Q: What does r2SCAN with HSE06 band edges give for S on N's site in SrSiN2 (space group P21/c) (site 4e at 0.29 0.09 0.92) (remark: further charges may be stable)?
A: The zero-phonon line for hole capture in charge state 0 is 3.12 eV, the relaxation energy for hole capture in charge state 0 is 1.63 eV, the mean energy of the phonons coupled to hole capture by a centre of charge 0 is 55 meV, the lower bound to the Huang-Rhys S factor for hole capture at a centre in charge state 0 is 29.6, the classical NMP hole-capture barrier (initial charge state 0) is 0.34 eV and the luminescence band maximum for radiative capture of a hole by the defect with charge 0 is 1.49 eV.

Q: What does r2SCAN give for Ba₃(BO₃)₂ (0001) (space group R3̄c, rhombohedral) (BO₃-terminated, with 3 Ba beneath)?
A: The Δz of surface O (positive away from the slab center) is -0.25 angstrom and the Δz of surface B (positive away from the slab center) is -0.25 angstrom.